tetragonal FePd2Au(110) surface in P4/mmm, film thickness 3.9 Å
functional: PBEsol+SOC
net magnetization: 1.0 μB/atom

monoclinic ordered Sn1.5Si1.5N4 in C2, neutral vacancy on the N sublattice (site 1 of 4), periodic cell with 28 atoms
functional: DFT-PBEsol
M_tot per cell: 0.917 μ_B
largest local spin magnetic moment μ_spin: 0.135 μ_B

trigonal ZnGa2SnO6 in P-3m1, neutral Sn on the Zn site, 40-site supercell, all Δμ = 0 relative to the elemental phases
functional: optPBE-vdW
remark: doubtful
energy of formation: -0.4 eV

rhombohedral Cs3Rb2CuSb2 in R-3m
functional: DFT-HSE06
a-axis length: 6.377 angstrom
lattice constant c: 29.28 angstrom
mass per unit volume: 4.236 g/cc
⟨dNN⟩: 3.328 angstrom
shortest interatomic contact: 2.524 angstrom

Y8SiSe3S4 in R-3m, neutral S vacancy (site 2 of 2), 32-atom cell
functional: DFT-r2SCAN
DOS within ~0.4 eV of EF: 0.398 states/eV per atom

monoclinic Mn3FeB4 in Pm, Cr atom occupying a Fe lattice site, 1/4 substitution
functional: DFT-r2SCAN
substitutional energy: -0.2 eV

orthorhombic ordered Sn0.5Ge0.5S0.5Se0.5 in Pmmn
functional: DFT-r2SCAN
calculated bandgap: 0.0 eV

cinnabar-type cadmium telluride, Ni atom occupying a Cd lattice site, doped with 8.33% nickel
functional: WC
remark: doubtful: the moment doesn't fit the electron count, so bands are partly filled on this k-mesh
M_tot per cell: 1.111 μ_B
largest local spin magnetic moment μ_spin: 0.700 μ_B

tetragonal GaSn2Sb(110) surface in I-42d, film thickness 4.5 Å
functional: HSEsol
calculated bandgap: 0.0 eV

tetragonal ordered In0.5Ga0.5P in P-4m2, Te atom occupying a P lattice site (next to 4 In), 1/12 substitution
functional: r²SCAN+D3(BJ)
remark: doubtful: it includes the strain energy of another functional's geometry
substitutional energy: 1.4 eV

orthorhombic YCuS2(001) surface in P2_12_12_1, film thickness 18.5 Å
functional: PET-OMat-S (machine-learned potential)
specific surface energy: 0.5 J m⁻²

monoclinic pentamagnesium digallide (Mg5Ga2) in C2/c, (001) surface plane, film thickness 6.8 Å
functional: DFT-PBEsol
DOS within ~0.2 eV of EF: 0.384 states/eV per atom

orthorhombic Fr2TeS2 in Cmc2_1
functional: r²SCAN+rVV10
remark: doubtful: it includes the strain energy of another functional's geometry
E_f: -1.0 eV/atom

vacancy-ordered double perovskite potassium hexachlorotitanate(111) surface, film thickness 16.9 Å
functional: r²SCAN+rVV10
ionization potential (IP): 7.0 eV

monoclinic W3Al8(100) surface in C2/m, film thickness 13.4 Å
functional: DFT-PBEsol
DOS within ~0.2 eV of EF: 0.487 states/eV per atom

tetragonal ordered LaFeGe0.5Si0.5 in P4mm, neutral vacancy on the Fe sublattice, periodic cell with 24 atoms
functional: DFT-PBEsol
DOS within ~0.4 eV of EF: 0.929 states/eV per atom

tetragonal Ti3GeO8 in P-4m2, Nb atom occupying a Ti lattice site (site 1 of 2), 1/12 substitution
functional: r²SCAN+D3(BJ)-ATM
remark: doubtful: the moment doesn't fit the electron count, so bands are partly filled on this k-mesh
M_tot per cell: 0.555 μ_B
largest local spin magnetic moment μ_spin: 0.059 μ_B

tetragonal calcium hydride iodide (CaHI) in P4/nmm, 2D sheet, 2L
functional: PET-OMat-S+D3(BJ) (machine-learned potential)
cleavage energy Ecl: 0.3 J m⁻²

hexagonal ordered W0.5Mo0.5Se0.5Te1.5 in P-6m2, vanadium atom occupying a W lattice site (next to 6 Te), 1/6 substitution
functional: r²SCAN+rVV10
remark: doubtful: the moment doesn't fit the electron count, so bands are partly filled on this k-mesh
M_tot per cell: 0.748 μ_B
largest local spin magnetic moment μ_spin: 0.796 μ_B

tetragonal Ag4CuZn5(110) surface in P4/mmm, film thickness 8.3 Å
functional: vdW-DF-C09
calculated bandgap: 0.0 eV

trigonal NbWIrO9 in P3
functional: SCAN+rVV10
DOS within ~0.4 eV of EF: 0.322 states/eV per atom

orthorhombic CaPtP in Pmc2_1, neutral B in an interstitial position, 24-site supercell, all Δμ = 0 relative to the elemental phases
functional: r²SCAN-L
remark: doubtful: it includes the strain energy of another functional's geometry
energy of formation: 2.4 eV

monoclinic tin sesquioxide (Sn2O3) in C2/m
functional: DFT (LDA)
average electron effective mass: 0.30 m₀

tetragonal Sc5RhGa4(110) surface in P4/mmm, film thickness 9.3 Å
functional: r²SCAN-L
remark: doubtful: it includes the strain energy of another functional's geometry
specific surface energy: 1.2 J m⁻²